Simulation summary

According to r2SCAN+rVV10, MoCl5 adsorbed on a full inhibitor layer of (dimethylamino)trimethylsilane (bound by SiMe3(NMe2) → SiC5H14N* + ½ H2; 1.8 per nm²), less one molecule per cell, on Pt(111) (clean surface) (1.67 nm² cell) has a shortest adsorbate–surface Cl–Pt distance (Cl of the adsorbate, Pt of the surface) of 2.40 Å, a shortest adsorbate–surface Mo–Pt distance (Mo of the adsorbate, Pt of the surface) of 2.53 Å, a Mo height of the precursor above the pristine layer's top heavy atom of -2.7 Å and a net Bader charge of the adsorbed molecule of -0.62 e.